Calculated properties

According to rev-vdW-DF2, ordered RuBr$_{1.5}$I$_{1.5}$ [Amm2] has a N(E) within ~0.2 eV of E$_{F}$ of 0.777 states/eV per atom.
At the DFT-PBEsol level, PtCuAl [P3m1] (at 9 GPa) shows a N(E) within ~0.2 eV of E$_{F}$ of 0.456 states/eV per atom and an avg. Fermi velocity v$_{F}$ of 6.957 10⁵ m/s.
According to MS2, Re$_{2}$Al [I4/mmm] has a N(E) within ~0.2 eV of E$_{F}$ of 0.444 states/eV per atom and an avg. Fermi velocity v$_{F}$ of 4.900 10⁵ m/s.
At the DFT-PBEsol level, CeLaRu4 [F-43m] (remark: doubtful) shows a N(E) within ~0.2 eV of E$_{F}$ of 0.987 states/eV per atom.